DFT results

When Ba6RuOsN6O (R3, No. 146) is calculated with SevenNet-0 (machine-learned potential), the transverse speed of sound in a polycrystal is 1.488 km/s and the elastic Debye temperature is 176.0 K.

We ran PET-MAD-S 1.6 (machine-learned potential) on ordered Hf0.25Zr0.75Re2 (P3m1, No. 156) and found that its transverse speed of sound in a polycrystal is 1.393 km/s and its elastic Debye temperature is 181.4 K.

We ran PBEsol on Ba4S3O (P-43m) and found that its transverse speed of sound in a polycrystal is 1.074 km/s and its elastic Debye temperature is 109.3 K.

When NaLiCaBr4 (Cm, No. 8) is calculated with PBEsol+D3(BJ), the transverse speed of sound in a polycrystal is 1.667 km/s and the elastic Debye temperature is 188.8 K.

When Cd4HgS4Se (Imm2, No. 44) is calculated with PBEsol, the transverse speed of sound in a polycrystal is 1.729 km/s and the elastic Debye temperature is 197.2 K.

We ran PET-MAD-S 1.6+D3(BJ) (machine-learned potential) on CuAg3Cd2Ge2Te8 (C2, No. 5) and found that its transverse speed of sound in a polycrystal is 1.535 km/s and its elastic Debye temperature is 164.2 K.

When Li6La2Ag7Au (Pm, No. 6) is calculated with PET-MAD-S 1.6 (machine-learned potential), the transverse speed of sound in a polycrystal is 1.491 km/s and the elastic Debye temperature is 186.3 K.

We ran PET-OMat-S+D3(BJ) (machine-learned potential) on Zn4SnGe3N8 (P1, No. 1) and found that its transverse speed of sound in a polycrystal is 3.720 km/s and its elastic Debye temperature is 538.7 K.

When BaSr5Pd4Cd4 (C2) is calculated with PET-OMat-S (machine-learned potential), the transverse speed of sound in a polycrystal is 1.543 km/s and the elastic Debye temperature is 164.6 K.

When Ca6HfSe6S2 (I4/mmm, No. 139) is calculated with r2SCAN, the transverse speed of sound in a polycrystal is 2.862 km/s and the elastic Debye temperature is 316.2 K.

We ran MACE-MPA-0 (machine-learned potential) on Ni2PdSi4 (Cm, No. 8) and found that its transverse speed of sound in a polycrystal is 2.823 km/s and its elastic Debye temperature is 392.2 K.

We ran MACE-MPA-0 (machine-learned potential) on Sc3Cu3Se4S2 (Cm, No. 8) and found that its transverse speed of sound in a polycrystal is 2.485 km/s and its elastic Debye temperature is 303.3 K.

When Ca4Pt4Si3Ge (R3, No. 146) is calculated with SevenNet-l3i5 (machine-learned potential), the transverse speed of sound in a polycrystal is 1.010 km/s and the elastic Debye temperature is 122.3 K.

We ran PET-OMAD-S (machine-learned potential) on Y6Rh2AlIn5Ge4 (Amm2, No. 38) and found that its transverse speed of sound in a polycrystal is 2.622 km/s and its elastic Debye temperature is 314.2 K.

We ran EAM (force field) on FeCoPt2Ni3 (P2/m, No. 10) and found that its transverse speed of sound in a polycrystal is 2.022 km/s and its elastic Debye temperature is 295.9 K.

We ran PET-MAD-S 1.6 (machine-learned potential) on Ba2La2Zr3TiN10 (I4mm) and found that its transverse speed of sound in a polycrystal is 3.077 km/s and its elastic Debye temperature is 409.3 K.

We ran r2SCAN on MgCoNi2N (P4/mmm, No. 123) and found that its transverse speed of sound in a polycrystal is 3.659 km/s and its elastic Debye temperature is 549.4 K.

We ran PET-OMat-S (machine-learned potential) on CuCd2GaTeS3 (Cm, No. 8) and found that its transverse speed of sound in a polycrystal is 2.122 km/s and its elastic Debye temperature is 243.3 K.

When Sc4AgAuHgAl (C2/m, No. 12) is calculated with PET-MAD-S 1.6 (machine-learned potential), the transverse speed of sound in a polycrystal is 2.197 km/s and the elastic Debye temperature is 268.9 K.

When In3Al3GaP2As5 (Cm, No. 8) is calculated with HSE06, the transverse speed of sound in a polycrystal is 2.956 km/s and the elastic Debye temperature is 337.4 K.

We ran MACE-MPA-0 (machine-learned potential) on MoWSi3C5 (Cm, No. 8) and found that its transverse speed of sound in a polycrystal is 3.549 km/s and its elastic Debye temperature is 522.9 K.

We ran MACE-MPA-0 (machine-learned potential) on Cs2Sr4BiSbO10 (C2/m) and found that its transverse speed of sound in a polycrystal is 2.740 km/s and its elastic Debye temperature is 348.3 K.

We ran SevenNet-l3i5 (machine-learned potential) on Y2Mn2ReNiSi4 (I-4, No. 82) and found that its transverse speed of sound in a polycrystal is 2.805 km/s and its elastic Debye temperature is 370.9 K.

We ran PBEsol+D3 on CsZnCdBO3Cl2 (R3, No. 146) and found that its transverse speed of sound in a polycrystal is 1.619 km/s and its elastic Debye temperature is 189.2 K.

When La2Ru2Ga (C2/c) is calculated with PBEsol, the transverse speed of sound in a polycrystal is 1.661 km/s and the elastic Debye temperature is 202.2 K.

When Cu2InGa3Te8 (F222, No. 22) is calculated with MACE-MPA-0 (machine-learned potential), the transverse speed of sound in a polycrystal is 1.463 km/s and the elastic Debye temperature is 154.5 K.

We ran PBEsol on CaAgCu2Ni2 (Imm2, No. 44) and found that its transverse speed of sound in a polycrystal is 2.677 km/s and its elastic Debye temperature is 369.3 K.

We ran PBEsol on In2SnTeO8 (Cmmm, No. 65) and found that its transverse speed of sound in a polycrystal is 3.270 km/s and its elastic Debye temperature is 469.8 K.

When MgSiPAs (Cc, No. 9) is calculated with PBEsol, the transverse speed of sound in a polycrystal is 3.124 km/s and the elastic Debye temperature is 371.7 K.

When Pt4Ag2Se3S3 (P3m1) is calculated with PET-OMat-S+D3(BJ) (machine-learned potential), the transverse speed of sound in a polycrystal is 1.629 km/s and the elastic Debye temperature is 204.9 K.

When FePt5Zn4 (P4/mmm) is calculated with PBEsol, the transverse speed of sound in a polycrystal is 2.242 km/s and the elastic Debye temperature is 311.7 K.

When LaY2In3Se6 (C2/m, No. 12) is calculated with r2SCAN, the transverse speed of sound in a polycrystal is 2.022 km/s and the elastic Debye temperature is 216.3 K.